DFT results

Calculations on a foreign Ru atom on the (111) crystal face of cubic iridium (Ir) [Fm-3m, no. 225] (hcp-site ruthenium adatoms on the 12.5 Å wide terraces of non-reconstructed vicinal (332), spaced 8.1 Å apart parallel to the close-packed B step with triangular microfacets) with PBEsol yield a height above the unrelaxed terrace of 1.64 Å and a shortest Ru-Ir distance of 2.38 Å.